Computed values

We ran hybrid DFT (HSE06) on O on C's site in 4H-SiC [P63mc] (4H polytype, charge +1, spin 1/2, on the hexagonal site of C, about Cs symmetry, nucleus: Si with 3 C at 1.85 Å, with the most spin) (remark: the isotropic part lacks core polarization) and found that its principal ²⁹Si hyperfine value (smallest in size) is -266 MHz, its principal ²⁹Si hyperfine value (middle in size) is -267 MHz and its principal ²⁹Si hyperfine value (largest in size) is -453 MHz.